Formula, Space group, Method, Electron density-of-states effective mass [m0], Conduction band effective density of states Nc at 300 K [per cm³], ΔE to next CB [eV], Hole effective mass mh* [m0], Density of states effective mass of holes [m0], Nv at 300 K [per cm³]
RbLiBi2Mo4O16, C2/c, DFT-r2SCAN, 6.8, 4.4e+20, 0.00, 2.1, 3.9, 1.9e+20